Calculated properties

r²SCAN run on Mn3Ru2CoAs3 (Amm2), (010) surface, 16.5 Å film finished: E_surf = 1.50 J/m2